Computed values

Hf5ZrO6 (P-6) by N12 -> D(E) averaged from about 0.4 eV below to about 0.4 eV above EF 0.055 states/eV per atom
ordered AlSnSe1.5S0.5 (No. 42) by HSE -> D(E) averaged from about 0.4 eV below to about 0.4 eV above EF 0.240 states/eV per atom, maximum zone-centre vibrational frequency of the computational cell 449.7 1/cm, mixing energy relative to AlSnS2 and AlSnSe2 in the I4/mcm structure -0.713 meV per atom
NiSn4 (No. 69) by GGA-PBEsol -> D(E) averaged from about 0.4 eV below to about 0.4 eV above EF 0.477 states/eV per atom
Ga2Al3Se8 (No. 12) by r²SCAN -> D(E) averaged from about 0.4 eV below to about 0.4 eV above EF 0.272 states/eV per atom